Calculated properties

Q: What does r²SCAN+rVV10 with HSE06 band edges give for interstitial Se in ScSbSe3 (space group P21/m) (remark: further charges may be stable)?
A: The trap level E_t − E_v (2−/0) is 0.70 eV and the trap depth E_c − E_t (2−/0) is 0.43 eV.

Q: What does r²SCAN+rVV10 give for a randomly mixed alloy of Ca1.875Sr1.125SiO (space group Pnma, no. 62) (remark: The cell didn't keep the structure that is given, since the atoms of one kind of site moved 0.30 Å together, so its values are those of a distorted form)?
A: The heat of formation is -1.60 eV atom⁻¹.